Crystal & Space group & System & Functional & Remark & Result \\
\hline
W$_2$Ir$_3$Co$_3$ & P-6m2, No. 187 & (11-20) in-plane biaxial strain of -1.5% & DFT-PBEsol & - & net moment 0.15 μB per atom \\
BaCaMg$_4$As$_4$ & Cmmm, No. 65 & - & DFT-PBEsol & doubtful: the gap is so narrow that the bands may be inverted & mean electron mass 0.26 electron masses \\
Ta$_8$Hg & I4/mmm, No. 139 & +0.8% [110] uniaxial strain & DFT-r2SCAN & - & lattice constant a 9.790 Å; lattice constant c 3.446 Å; density 16.57 g/cm³; mean distance to the nearest neighbour 2.840 Å; shortest distance from Hg to its first shell of neighbours 2.914 Å; longest distance from Hg to its first shell of neighbours 3.446 Å \\
H6SeSBr2 & R3m & - & sX-LDA & - & calculated band gap 4.93 eV \\
TiNbBi & P4/nmm, No. 129 & - & DFT-PBEsol & - & bulk modulus 132 GPa \\
Ti5Cu3Al2 & P3m1 & - & PET-OMat-S (machine-learned potential) & without LO-TO splitting & top optical phonon 311 cm⁻¹ \\
RuCu$_3$Al$_5$ & I-4m2, No. 119 & +1.2% [100] uniaxial strain & DFT-r2SCAN & - & lattice constant c 17.57 Å; density 5.078 g/cm³; mean distance to the nearest neighbour 2.427 Å; shortest distance from Al to its first shell of neighbours 2.403 Å; longest distance from Al to its first shell of neighbours 3.031 Å; mean transverse strain -0.363 % \\
Mo$_2$RhPt & Cmmm, No. 65 & - & DFT-r2SCAN & - & bulk modulus 294 GPa \\
CsIBr$_6$ & R-3, No. 148 & - & DFT-HSE06 & - & volume 40.0 Å³ per atom \\
Ag$_2$TiGaO$_4$ & C2/m, No. 12 & - & vdW-DF2 & doubtful: it includes the strain energy of another functional's geometry & energy of formation -1.74 eV per atom \\
C$_4$H$_8$N$_2$O$_2$Se & P-1, No. 2 & (010) in-plane biaxial strain of +1% & r2SCAN+D3(BJ) & doubtful & hole mass (harmonic mean over directions) 3.883 m_e \\
ScNbCoZn & P4mm, No. 99 & - & DFT-PBEsol & - & energy of formation -0.19 eV per atom \\
ordered Mg$_{0.5}$Zn$_{0.5}$S & Pmc2$_1$, No. 26 & - & MS2 & - & mean electron mass 0.24 electron masses \\
SrPt$_2$AlGe & P4/nmm, No. 129 & - & DFT-PBEsol & - & lowest optical phonon at the zone centre (negative if imaginary) 54.06 cm⁻¹ \\
Nb$_2$Ru$_3$Mo$_4$ & P-3m1, No. 164 & - & HISS & - & calculated band gap 0.00 eV \\
MoRu3Ni2 & Amm2 & +2% uniaxial strain along [100] & DFT-r2SCAN & - & longest distance from Mo to its first shell of neighbours 2.726 Å; mean transverse strain -0.502 % \\
ZrTa$_3$Pt$_2$Ge$_4$ & Cm, No. 8 & +0.5% [001] uniaxial strain & DFT-r2SCAN & - & longest distance from Ge to its first shell of neighbours 2.955 Å; mean transverse strain -0.178 % \\
Mn4AgC2As & P-6m2 & - & vdW-DF-cx & doubtful & density of states within about 0.2 eV of the Fermi level 0.547 states/eV per atom \\
Zr$_{10}$MnW & P-1, No. 2 & - & PET-OMat-S (machine-learned potential) & - & bulk modulus 91 GPa \\
Lu3HfN4 & Cmmm & - & LAK & - & density of states within about 0.2 eV of the Fermi level 0.124 states/eV per atom \\
Pb4SSe2Te & R3m & R3m order with 10% unlike pairs & DFT-PBEsol & - & calculated band gap 0.27 eV \\
Cu$_3$Li & Pm-3m, No. 221 & - & DFT-r2SCAN & - & energy of formation -0.01 eV per atom \\
RuVCoGa & F-43m & - & DFT (LDA) & - & volume 12.1 Å³ per atom \\
Ta5CuAl4 & P4/mmm & - & DFT-PBEsol & - & density of states within about 0.2 eV of the Fermi level 0.502 states/eV per atom \\